Computed values

| compound | space group | theory | result |
|---|---|---|---|
| CaZn2P2 | P-3m1 | r2SCAN+rVV10 | crystallographic density Dx 4.11 g/cm³; formation energy with respect to competing phases -105 meV per atom; atomization energy per atom 3.38 eV per atom |
| Ag2CdSiTe3Se | Cm | r2SCAN+rVV10 | static dielectric constant 11.4 |
| spinel MgIn2O4 | Fd-3m | HSE06 | computed smallest valence-to-conduction band separation at the same k-point 3.55 eV |
| 2H-BaNiO3 | - | r2SCAN | total magnetic moment per atom 0.00 μB per atom |